Calculated properties

[PBEsol] HfTiMoCo [F-43m]: B0 = 180 GPa
[PET-MAD-S 1.6 (machine-learned potential)] Y₃CuAg₂Al₃ [P-62m]: B0 = 76 GPa
[EAM (force field)] PdFe2Cu2Ni2 [P-1]: B0 = 138 GPa
[MACE-MPA-0 (machine-learned potential)] Ti₂CrN₃ [C2/m]: B0 = 240 GPa
[PBEsol] Ag₆Cu [R-3m]: B0 = 123 GPa
[PBEsol] Pt₃In₈Ga [Pm-3m]: B0 = 86 GPa
[r²SCAN] Fe5Co4Si3 [Imm2]: B0 = 241 GPa
[PBEsol] Li₂MgZrSe₃S [Pm]: B0 = 50 GPa
[SevenNet-l3i5 (machine-learned potential)] ScTiAg₄ [P4/mmm]: B0 = 101 GPa
[SevenNet-0 (machine-learned potential)] Ti₅Pd₃ [P4/mmm] (remark: doubtful: it relaxed to a cell whose proportions differ from the given one's by over 8%): B0 = 149 GPa
[PET-OMat-S (machine-learned potential)] Cu₈Pt₃ [C2/m]: B0 = 170 GPa
[MACE-MPA-0 (machine-learned potential)] Mn2Fe2Co3 [Imm2]: B0 = 115 GPa
[PBEsol] WIr₂Al [P4/mmm]: B0 = 298 GPa
[PBEsol] Cd₃Zn₄Te₇ [R3m]: B0 = 45 GPa
[PBEsol] Al₂B₃As₃Sb₂ [Imm2]: B0 = 89 GPa
[MACE-MPA-0 (machine-learned potential)] In₂Al₂PSb₂As [Cmm2]: B0 = 56 GPa
[SevenNet-l3i5 (machine-learned potential)] Al₃Ga₃As₂Sb₄ [C222]: B0 = 53 GPa
[PBEsol] AgZn₂AlSe₄ [I-42m]: B0 = 64 GPa
[MACE-MPA-0 (machine-learned potential)] Mg₂La₃Pt₂AuIn [Amm2]: B0 = 68 GPa
[PET-OMat-S (machine-learned potential)] Cs₂Ca₂AsSb [P4mm]: B0 = 17 GPa
[EAM (force field)] PdNi₇ [R-3m]: B0 = 171 GPa
[r²SCAN] Al₃BAs₂P₂ [Cm]: B0 = 93 GPa
[PBEsol] LaPt₂Zn₄ [P4₂/mnm]: B0 = 118 GPa
[PBEsol] MgLuScB6 [P-6m2]: B0 = 179 GPa
[PBEsol] YPt₂In [P2₁/m]: B0 = 130 GPa
[PET-OMat-S (machine-learned potential)] RhCo3 [Pm-3m]: B0 = 119 GPa
[r²SCAN] SrTaNiAs2 [F222]: B0 = 79 GPa
[MACE-MPA-0 (machine-learned potential)] Mg₃TaPd₄ [P4/mmm]: B0 = 112 GPa
[HSE06] half-Heusler TiNiGe [F-43m]: B0 = 164 GPa
[PBEsol] Y₄Ga₂O [I4/mmm]: B0 = 78 GPa
[r²SCAN] Ba₂Ag₃HgGa₆ [P-6m2]: B0 = 58 GPa
[PBEsol] SrCa2Ir [Cmcm]: B0 = 29 GPa